First-principles data

Q: What does LDA give for delafossite silver aluminum oxide in R-3m, rhombohedral (remark: doubtful: it includes the strain energy of another functional's geometry)?
A: The formation energy is -2.38 eV per atom.

Q: What does PBEsol+DMFT give for NbTaCo3Ir in R3m?
A: The calculated band gap is 0.00 eV.

Q: What does HSE06 give for CaCo2Ga2 in Fddd, orthorhombic?
A: The formation energy is 0.00 eV per atom.

Task: estimate the PBEsol result for Sr2LiCuP2 in Pmm2, orthorhombic (1/1 superlattice).
Answer: volume 20.9 Å³ per atom

Task: estimate the PBEsol result for Zr3GaC in Cmcm, orthorhombic.
Answer: formation energy -0.74 eV per atom

Task: estimate the HSE06+BSE result for KO in Cmce.
Answer: binding energy of the lowest direct exciton 2.997 eV

Task: estimate the HSE06 result for AgAsS in Pnma (remark: doubtful: it includes the strain energy of another functional's geometry).
Answer: formation energy -0.14 eV per atom

Task: estimate the SCAN+rVV10 result for TiCrMn in I4mm, tetragonal.
Answer: density of states within about 0.4 eV of the Fermi level 0.610 states/eV per atom

Task: estimate the MS2 result for ordered Ba0.5Ca0.5Ag2 in Pmmm, orthorhombic (1/1 superlattice).
Answer: density of states within about 0.4 eV of the Fermi level 0.399 states/eV per atom

In the lab, InN (wurtzite, P63mc) shows a band gap of 0.7 eV (298 K, approximate).
Q: What does rev-vdW-DF2 give for rock-salt InN in Fm-3m?
A: The calculated band gap is 0.00 eV.

Task: estimate the PBEsol+DMFT result for RhPt2AlGa in Cmmm, orthorhombic (1/1 superlattice).
Answer: largest lasting moment of a d shell in the paramagnet 0.000 μB, largest instantaneous moment of a d shell 1.139 μB and mass enhancement of the quasiparticles 1.019

Task: estimate the HISS result for TaSbRh6 in P4/mmm, tetragonal (2/2 superlattice).
Answer: density of states within about 0.4 eV of the Fermi level 0.313 states/eV per atom